compound  space group  functional  volume-normalized absorption cross section of a small nanosphere in water (400–700 nm) [μm²/μm³]  volume-normalized absorption cross section of a small nanosphere in water (700–1350 nm) [μm²/μm³]
PrNi2B2C  I4/mmm  r2SCAN meta-GGA  16  8.3
CaNi9Si2  I41/amd  r2SCAN meta-GGA  16  4.1